DFT results

formula & space group & system & method & result \\
\hline
tetragonal Bi₂O₂Te & I4/mmm & (110) plane strained biaxially by +1.6%, remaining dimensions unchanged & r2SCAN & mean nearest-neighbor separation 2.578 Å; min. O–1NN distance 2.354 Å; maximum distance from O to its first-shell neighbors 2.354 Å \\
rhombohedral CdPb₃S₃Se & R3m & at the lattice parameters of CdHg₃S₃Se & r2SCAN & mean nearest-neighbor separation 2.601 Å; mean bond length between the Pb site and its 4 nearest neighbours 2.700 Å \\